Calculated properties

B3LYP-D4/C-PCM with no outer waters gives the neutral complex [MoF3(H2O)3] in water (spin-3/2 octahedral complex) a bond length from Mo to F of 2.005 Å and a bond length from Mo to water of 2.220 Å.